Simulation summary

Crystal & Space group & Case & lab value & Method & Enthalpy of formation [eV/atom] \\
\hline
hafnium molybdenum oxide Hf2MoO7 & Cc, No. 9 & - & - & r2SCAN+rVV10 & -3.11 \\
bismuth molybdenum oxide BiMoO4 & Cmcm, No. 63 & - & - & r2SCAN+rVV10 & -1.88 \\
yttrium iridium selenide Y2IrSe5 & Cm, No. 8 & treated as non-magnetic & - & r2SCAN+rVV10 & -1.35 \\
MgIr2Zn5 & Pmm2 & - & - & DFT (r2SCAN) & -0.16 \\
calcium magnesium silicide CaMg15Si8 & F-43m, No. 216 & - & - & DFT (r2SCAN) & -0.21 \\
Fe2Co13 intermetallic & P-1, No. 2 & - & - & DFT (r2SCAN) & 0.00 \\
copper aluminum oxide CuAl3O6 & P2/m, No. 10 & - & - & DFT (r2SCAN) & -2.55 \\
lutetium ruthenium antimonide LuRu2Sb & Fm-3m, No. 225 & - & - & DFT (r2SCAN) & -0.54 \\
barium calcium gold arsenide BaCaAuAs2 & Cmc2_1, No. 36 & treated as non-magnetic & - & DFT (r2SCAN) & -0.95 \\
copper magnesium fluoride Cu3Mg2F8 & P2/m, No. 10 & - & - & DFT (r2SCAN) & -2.46 \\
Ti5MoAl2 intermetallic & Amm2, No. 38 & - & - & DFT (r2SCAN) & -0.31 \\
beryllium tin sulfide Be4SnS4 & Pm, No. 6 & - & - & r2SCAN+rVV10 & -0.90 \\
barium oxide & R-3, No. 148 & - & BaO (cubic, Fm-3m): formation enthalpy -558.1 kJ/mol, or -2.892 eV/atom (293 K) & DFT (r2SCAN) & -2.62 \\
bismuth iron palladium oxide Bi2FePdO6 & P2_1/c, No. 14 & - & - & r2SCAN+U+rVV10 & -1.22 \\
B2O2S & P2_1/m, No. 11 & - & - & r2SCAN+rVV10 & -1.84 \\
Zn3O2(CO3) & C2 & - & - & r2SCAN+rVV10 & -1.59 \\
LaGeP2 & P4/mbm, No. 127 & - & - & r2SCAN+rVV10 & -0.61 \\
AgCu2SbO4 & Pm, No. 6 & - & - & r2SCAN+rVV10 & -0.90 \\
calcite-type vanadium borate & - & - & - & r2SCAN+U & -2.64 \\
bismuth copper indium oxide Bi2CuInO6 & P2/m, No. 10 & - & - & r2SCAN+rVV10 & -1.25 \\
nickel carbide Ni2C & Cmmm, No. 65 & - & - & DFT (r2SCAN) & 0.36 \\
C6H2O2N4Se9S2 & C2 & - & - & HSE06+D3 & 0.04 \\
nickel rhodium selenide NiRhSe4 & Pca2_1, No. 29 & - & - & DFT (r2SCAN) & -0.38 \\
NbTeF2 & Immm, No. 71 & - & - & r2SCAN+rVV10 & -2.18 \\